{"compound": "V4FeGaC2", "space_group": "P-6m2", "method": "r²SCAN", "magnetisation [T]": 0.18, "spin polarisation at Fermi level [%]": -5}